Simulation summary

Crystal  Symmetry  Case  Method  Energy of the cheapest swap of two unlike atoms [eV]
cubic intermetallic NbCo<sub>4</sub>In  No. 216  elements: metals  r2SCAN  0.10